DFT results

DFT-r2SCAN run on O vacancy near the interface of SiO₂ on the polar faces of 4H-SiC, 5.2 Å into the amorphous SiO2 from interface 1, the Si face, (0001), of 4H-SiC against SiO2, total charge 0, reaction: Si-Si + NH3 → Si-NH2 + H-Si (remark: one path at one site in one model; an end point may not be fully relaxed; not checked against measurements) finished: energy of the final state relative to the neutral site alone and NH3 in the gas = -1.49 eV
HISS run on intact Si–Si bond near the interface between SiO₂ and relaxed Si₀.₂₅Ge₀.₇₅(001), 0.7 Å into the Si0.25Ge0.75 from interface 2, total charge 0, reaction: Si-Si + NH3 → Si-NH2 + H-Si (remark: one path at one site in one model; an end point may not be fully relaxed; not checked against measurements) finished: energy of the final state relative to the neutral site alone and NH3 in the gas = 0.40 eV